Calculated properties

Compound; Symmetry; System; Theory; Remark; Result
Pb₄SrTe₅; #166; +0.8% biaxial strain in the (0001) plane; PBEsol; -; cell volume per atom 34 Å^3/atom
Ag8Cu; C2/m; +4.5% biaxial strain in the (100) plane; r2SCAN; -; cell volume per atom 18 Å^3/atom
Hf₂O₈SiZr; #111; -; mBEEF; -; enthalpy of formation -3.6 eV atom⁻¹
BaZn2Si2O7; Cmcm; +3% shear strain between [100] and [001]; PBEsol; -; "hole eff. mass (directional harmonic avg.) 2.522 m_e; median photon energy hν for optical transitions 10.79 eV; E(ε) − E(0) 1.980 meV/atom; shear component of the stress tensor 1.506 GPa"
CuLa₃S₇Zr; #173; -; r2SCAN; -; B0 56 GPa
Ba₃FInO₄; #140; -; PBEsol; doubtful; hole eff. mass (directional harmonic avg.) 2.311 m_e
LiTmNiSn; F-43m; -; PET-OMat-S (machine-learned potential); -; cell volume per atom 17 Å^3/atom
Al₄GaN₂P₄Sb; #8; -; PBEsol; doubtful; εs 19
magnesium sulfide; #186; -; PBEsol; -; computed VBM–CBM gap 3.3 eV
HfIr₂Mg₂TiZn₂; #115; -; HSE06; -; density of states within about 0.2 eV of the Fermi energy 0.512 states/eV per atom
CoPt4Ni3Si4; Pm; +1.5% biaxial strain in the (001) plane; r2SCAN; -; "lattice constant a 5.970 angstrom; lattice parameter b 3.732 angstrom; unit-cell parameter c 6.921 angstrom; density ρ 12.15 g/cm^3; mean distance to the closest neighbouring atom 2.300 angstrom; shortest Ni–X distance (X in the first shell) 2.187 angstrom"
KMnC3N3; Fm-3m; -; LDA; -; net magnetization 0.1 μB/atom
FeY; #194; -; HSE06; -; softest optical mode frequency at q = 0 (negative if unstable) 97.79 cm⁻¹
HfS₈Sn₂V; #156; -; PBEsol+DMFT; -; "maximum PM-phase persistent d-shell moment 1.022 μB; largest instantaneous d-shell moment m_inst 1.928 μB; quasiparticle mass renormalisation 1.956"
C₃Nb₅TaTe₆; #8; -; HSE06+D3(BJ); -; enthalpy of formation -0.7 eV atom⁻¹
NaLa2TlSe3S; Pm; -; PBEsol; -; cell volume per atom 29 Å^3/atom